First-principles data

Within PBEsol, Zn4BeS3Te2 in No. 160 (under biaxial strain of +2% in the (10-10) plane) is found to have an energy difference ΔE with respect to the unstrained lattice of 6.272 meV/atom and a mean in-plane stress (negative in compression) of 2.293 GPa.
Within rSCAN, Ge5Si in No. 119 (under biaxial strain of +1.6% in the (001) plane) is found to have an energy difference ΔE with respect to the unstrained lattice of 5.094 meV/atom and a mean in-plane stress (negative in compression) of 2.242 GPa.
Within OFR2, 4H-silicon carbide in No. 186 (under biaxial strain of +3% in the (10-10) plane) is found to have an energy difference ΔE with respect to the unstrained lattice of 29.20 meV/atom and a mean in-plane stress (negative in compression) of 14.71 GPa.
GeSi3 in No. 115 (under biaxial strain of -1.5% in the (001) plane) was studied in GFN1-xTB (tight binding), where its energy difference ΔE with respect to the unstrained lattice equals 4.093 meV/atom and its mean in-plane stress (negative in compression) equals -1.951 GPa.
Within PBEsol, GaInNa2H4 in No. 38 (uniaxial strain ∥ [001]: +2.4%) is found to have an energy difference ΔE with respect to the unstrained lattice of 1.010 meV/atom and a uniaxial stress (+ tensile, − compressive) of 0.849 GPa.
PtK2Se2 in No. 71 (shear strain of +0.75% between the [100] and [010] directions) was studied in PET-MAD-S 1.6+D3(BJ) (machine-learned potential), where its energy difference ΔE with respect to the unstrained lattice equals 0.105 meV/atom and its tangential stress equals 0.173 GPa.
AlB4N5 in No. 82 (under biaxial strain of +1.5% in the (001) plane) was studied in PBEsol, where its energy difference ΔE with respect to the unstrained lattice equals 5.836 meV/atom and its mean in-plane stress (negative in compression) equals 9.450 GPa.
Within r2SCAN, CuPt-ordered Ga2PAs (under biaxial strain of -0.5% in the (0001) plane) is found to have an energy difference ΔE with respect to the unstrained lattice of 0.732 meV/atom and a mean in-plane stress (negative in compression) of -0.962 GPa.
Zn3Be2S4Se in No. 119 (shear strain of +3.6% between the [100] and [001] directions) was studied in r2SCAN, where its energy difference ΔE with respect to the unstrained lattice equals 4.181 meV/atom and its tangential stress equals 2.065 GPa.
CsH2N in No. 8 (+2% equibiaxial strain in (100), other strain components zero) was studied in vdW-DF2, where its energy difference ΔE with respect to the unstrained lattice equals 0.935 meV/atom and its mean in-plane stress (negative in compression) equals 0.593 GPa.
Within Stillinger-Weber (force field), zinc-blende gallium(III) nitride (under biaxial strain of +1% in the (110) plane) is found to have an energy difference ΔE with respect to the unstrained lattice of 2.791 meV/atom and a mean in-plane stress (negative in compression) of 3.868 GPa.
Within r2SCAN+D3(BJ)-ATM, Al2GaYN4 in No. 25 (+3.6% [010] uniaxial strain, lateral dimensions fixed) is found to have an energy difference ΔE with respect to the unstrained lattice of 14.29 meV/atom and a uniaxial stress (+ tensile, − compressive) of 10.07 GPa.